At the scalar-relativistic Hartree-Fock level, the S–Cu pair (neutral atoms, isolated) (lowest-lying state found, central collision (b = 0), energy in the centre-of-mass frame) (remark: not checked against measurements) shows a r_min at 1000 eV of 0.4806 Å and a r_min at 3000 eV of 0.322 Å.